According to r²SCAN, Ru2Sn3 in Pbcn has an E_form of -0.15 eV/atom.
According to r²SCAN, cristobalite-type BPO4 in I-4 has an E_form of -2.47 eV/atom.
According to r²SCAN+rVV10, Hg2CdTe3 in Cc has an E_form of -0.28 eV/atom.
According to r²SCAN+rVV10, MnGa2 in P-1 has an E_form of -0.12 eV/atom.
According to r²SCAN, VFe in Fd-3m has an E_form of 0.07 eV/atom.
According to r²SCAN+rVV10, Mo3Se3Br in R-3 has an E_form of -0.65 eV/atom.
At the r²SCAN level, MgTi2Te4 in C2/m shows an E_form of -0.90 eV/atom.
At the r²SCAN+rVV10 level, SrGeN in P4/nmm shows an E_form of -0.74 eV/atom.
At the r²SCAN level, Sr14Sn3As12 in R3 shows an E_form of -1.22 eV/atom.
According to r²SCAN, Ca6Pt5 in Immm has an E_form of -0.92 eV/atom.
According to r²SCAN, YAl in Cmcm (spin-restricted) has an E_form of -0.46 eV/atom.
At the r²SCAN+rVV10 level, Pb3SnTe4 in R3m shows an E_form of -0.43 eV/atom.
According to r²SCAN+rVV10, SrP3 in C2/m has an E_form of -0.79 eV/atom.
At the r²SCAN+rVV10 level, InSnSb in P3m1 shows an E_form of -0.12 eV/atom.
According to r²SCANh, Mg2CdZnSe4 in I-42m has an E_form of -1.18 eV/atom.
According to r²SCAN, layered perovskite Ca3Ti2O7 has an E_form of -3.40 eV/atom. As measured, it has a formation enthalpy of -4004 kJ/mol (298 K).